## Ca2Pd4Ga3Si (calcium palladium gallium silicide) [P-4m2, tetragonal]
DFT (r2SCAN) results
spectral extent of optical hyperbolicity: 0.00 eV
mean ε2 over 800–2500 nm (interband only, no Drude term): 44

## CeAu4Si2 (cerium gold silicide) [Cmmm, orthorhombic]
DFT (r2SCAN) results
spectral extent of optical hyperbolicity: 0.00 eV
mean ε2 over 800–2500 nm (interband only, no Drude term): 35